Computed values

With a dielectric-dependent hybrid with spin–orbit coupling, we obtain for β-Al0.75In0.25GaO3/β-Al0.5In0.5GaO3 on β-Al0.75In0.25GaO3(010) (remark: this method failed a lab check: barrier for holes) a valence band offset of β-Al0.75In0.25GaO3 with respect to β-Al0.5In0.5GaO3 of -0.212 eV.